Calculated properties

* bare (100) face of MgO, surface Mg atom (bonded to 5 O, and to Cl of the adsorbate; 0.2 Å above the adsorbate-free surface's top heavy atom) beside reacted HCl (split into Cl (on Mg) and H (on O)), at a coverage of 0.71/nm²: HSE06 ΔSCF on r2SCAN+rVV10 geometries (remark: its lab check passed, but had no case like this; its calibration, in a metal, may not carry over; other products may be lower) core-level Mg 2p3/2 binding energy (from the vacuum level of the adsorbate-free surface, calibrated to one measured line) 53.89 eV